Calculated properties

amorphous InGaZnO4 of low density (4.75 g/cm³), O atom (bonded to 2 Ga and 1 Zn; 2.56 Å from the defect) at an O vacancy (charge +2; the missing O was bonded to 1 In, 1 Ga and 1 Zn; nearest metals In at 2.3 Å, Zn at 2.4 Å, Ga at 2.7 Å, Zn at 2.9 Å and Zn at 3.5 Å) | HSE06 on r²SCAN geometries (remark: such values missed their lab check; a learned potential made the glass; includes a lasting rearrangement of the glass) | electric quadrupole coupling constant C_Q of the O-17 nucleus: 6.05 MHz
SiO2 (amorphous, 4.1 surface OH per nm²), S atom (in a molecule with no bond to the surface; bonded to H and C; accepting 2 H bonds from O) of intact adsorbed BuSH, θ = 0.69 nm⁻² | r²SCAN ΔSCF on r²SCAN+rVV10 geometries (remark: not checked against measurements; one small patch, and a learned potential made the glass; the surface is metastable, as it has a lower form) | core-level S 2p3/2 binding-energy shift (relative to S bonded to H and C in gaseous BuSH): 0.52 eV | initial-state part of the S 2p3/2 shift (relative to S bonded to H and C in gaseous BuSH): 1.35 eV | final-state (screening) part of the S 2p3/2 shift (relative to S bonded to H and C in gaseous BuSH): -0.83 eV